Calculated properties

Re diffusion along the Ir(111)/Ti-terminated TiN(111) coincidence interface, matched at 16:13 surface cells, rotated by 13.9°, TiN strained by 0.8% and 0.8%; GGA-PBEsol (remark: the same calculation in r2SCAN missed its lab check; an idealized interface; metastable, as the host can rebuild around the defect; not relaxed in its magnetic state); Em of the substitutional Re–Ir vacancy pair along [-101] 3.63 eV; Em of the substitutional Re–Ir vacancy pair along [1-21] 3.63 eV